- LiBeSb in Cmc21, Mg substituting for Li, 1 in 8: optB86b-vdW theoretical widest gap near the Fermi level 0.341 eV, theoretical gap between filled and empty levels 0.000 eV
- HfZr2NbN4 in R3m, (11-20) surface, 4.8 Å film: r2SCAN+SOC (remark: doubtful: it includes the strain energy of another functional's geometry) surface energy 2.75 J/m2
- Cd$_2$HgSeTe$_2$ in P3m1, zinc-on-mercury substitution ($\mathrm{Zn_{Hg}}$) (next to 4 Te), 25% Zn: r²SCAN lattice constant a 4.521 Å, lattice constant c 22.12 Å, mean distance from the doped site to its 4 nearest neighbours 2.706 Å, change in volume per atom -1.707 %
- SrMg$_2$Ti$_2$O$_7$ in Imm2, neutral missing titanium atom ($\mathrm{v_{Ti}}$), 24-atom cell: AM05 (remark: doubtful: the moment doesn't fit the electron count, so bands are partly filled on this k-mesh) net spin moment of the cell 0.745 μB, largest spin moment on one atom 0.391 μB
- CoTcCl$_6$ in P-31m, neutral technetium antisite on the chlorine site ($\mathrm{Tc_{Cl}}$), 24-atom cell: r2SCAN+rVV10 mean outward shift of the defect site's first shell of neighbours -0.370 Å, largest shift of a host atom 0.586 Å
- CoPtZn2 in P4/mmm, Al substituting for Zn, 1 in 16: r²SCAN substitution energy -0.83 eV
- 6H-BaFeO3 in P63/mmc, Rh substituting for Fe (site 1 of 2), 1 in 6: r²SCAN substitution energy 2.29 eV
- CdBiS2Cl in C2/m: r2SCAN+D3(BJ) formation energy -0.88 eV/atom